Task: estimate the RPBE result for Cu<sub>5</sub>Sn<sub>2</sub>Te<sub>7</sub> in C2 (remark: on (20−1)).
Answer: double-layer capacitance (RPBE) 14.3 μF/cm² and potential of zero charge (RPBE) 0.05 V

Q: What does r²SCAN give for Ni<sub>32</sub>B<sub>23</sub>As in Pm (spin-unpolarized)?
A: The average volume per atom is 8.4 Å^3/atom.

Q: What does DD-r2SCANH with spin-orbit coupling give for CaZnSi2P4 in I-4?
A: The DD-r2SCANH minimum direct gap minus fundamental gap is 0.02 eV.

Q: What does r2SCAN+rVV10 give for the TiTaC<sub>2</sub> (10-14) surface in R-3m?
A: The surface energy σ is 2.02 J m-2.

Q: What does r2SCAN+rVV10 give for CuIn<sub>3</sub>Se<sub>5</sub> in P1?
A: The average volume per atom is 26.7 Å^3/atom.

Q: What does r2SCAN+U give for Sr<sub>16</sub>AgNi<sub>15</sub>O<sub>48</sub> in P1?
A: The modulus of elasticity in shear is 48 GPa and the elastic modulus is 124 GPa.

Task: estimate the HSE06 result for Cs<sub>2</sub>BaP<sub>2</sub>O<sub>6</sub> in R-3m.
Answer: theoretical min. direct gap 6.44 eV and theoretical E<sub>g</sub>^SOC 6.04 eV

Q: What does r²SCAN give for interstitial N (N<sub>i</sub>) in LaCuGa<sub>2</sub> in Cmmm?
A: The N–host binding energy for a single guest atom is 1.20 eV, the V(host + one N atom) − V(host) is 1.1 Å^3 and the ΔM<sub>tot</sub> of the cell on adding one N atom is 0.00 μ_B.

Q: What does r2SCAN, averaged at 300 K, over all directions give for CuAuAl<sub>2</sub>O<sub>4</sub> in P-6m2?
A: The ⟨m<sub>h</sub>*⟩ is 0.83 m₀.

Q: What does r²SCAN give for the neutral Ga vacancy (V<sub>Ga</sub>) in GaAl<sub>2</sub>As<sub>3</sub> in Cc?
A: The total magnetic moment difference (cell with one vacancy minus perfect cell) is 2.99 μ_B.

Q: What does r²SCAN give for the Cu<sub>2</sub>PS<sub>4</sub> (123) surface in I-4?
A: The surface energy σ is 0.43 J m-2.

Q: What does spin-polarised G₀W₀@HSE06 (with r2SCAN+U's spin-orbit coupling added) give for double perovskite barium manganese tungstate (start: HSE06)?
A: The HSE06+G0W0 band gap with spin-orbit coupling is 3.91 eV, the energy separation between spin-up and spin-down conduction band minima from one-shot GW on HSE06 with spin-orbit interaction is 0.00 eV and the HSE06+G0W0+SOC energy of the lowest empty d level relative to the conduction band minimum is 0.00 eV.